missing oxygen atom near the interface of o-Hf$_{0.5}$Zr$_{0.5}$O$_{2}$(100) on a-Al$_{2}$O$_{3}$, distance to interface 1 = 1.3 Å, in a-Al$_{2}$O$_{3}$, Al coordination number 3 | HSE (remark: one site in one model; a metastable level; includes a wider rearrangement of the stack; not converged with the cell's size; a lower structure may be missing; this method missed its lab check) | transition level above valence band of orthorhombic Hf0.5Zr0.5O2 (+2/+1) 4.41 eV | transition level below conduction band of orthorhombic Hf0.5Zr0.5O2 (+2/+1) 1.16 eV | transition level above valence band of amorphous Al2O3 (+2/+1) 4.03 eV | transition level below conduction band of amorphous Al2O3 (+2/+1) 1.41 eV